Within HSE06, the (100) surface of BaCoO3 (space group Cmcm) (8.5 Å film) (remark: doubtful: it includes the strain energy of another functional's geometry) is found to have a surface energy γ of 0.63 J/m².
The (110) facet of MgInBi (space group F-43m, No. 216) (5.0 Å film) was studied in HSEsol (remark: doubtful: it includes the strain energy of another functional's geometry), where its surface energy γ equals 0.53 J/m².
The (110) facet of NiZnAl₄ (space group I4₁/amd, No. 141) (6.1 Å film) was studied in PBEsol, where its surface energy γ equals 1.42 J/m².
Within HSE06, the (001) surface of Au4Cu4Ge (space group I4/mmm) (7.5 Å film) (remark: doubtful: it includes the strain energy of another functional's geometry) is found to have a surface energy γ of 1.00 J/m².
The (100) surface of K2TlPO4 (space group Imm2) (11.3 Å film) was studied in HSE06, where its surface energy γ equals 0.30 J/m².
The (10-10) facet of MgCd₂Zn₃S₆ (space group P31m, No. 157) (17.6 Å film) was studied in PBEsol, where its surface energy γ equals 0.38 J/m².
Within MACE-MPA-0 (machine-learned potential), the (010) surface of U2CrN3 (space group Immm) (5.5 Å film) is found to have a surface energy γ of 1.91 J/m².
The (010) surface of MgY2Te4 (space group C2/m) (6.4 Å film) was studied in PET-OMat-S (machine-learned potential), where its surface energy γ equals 0.47 J/m².
The (110) facet of CaLaPdAu (space group F-43m, No. 216) (10.2 Å film) was studied in rMS-RPBEl (remark: doubtful: it includes the strain energy of another functional's geometry), where its surface energy γ equals 0.69 J/m².
The (100) facet of Hf₂PtGa₂ (space group C2/m, No. 12) (9.0 Å film) was studied in optB88-vdW (remark: doubtful: it includes the strain energy of another functional's geometry), where its surface energy γ equals 1.88 J/m².
Within PBEsol, the (100) surface of TiTa (space group Cmmm) (9.3 Å film) is found to have a surface energy γ of 2.22 J/m².
Within r²SCAN, the (11-20) facet of Mg₄Pt₂PdAg (space group R-3m, No. 166) (11.2 Å film) is found to have a surface energy γ of 1.17 J/m².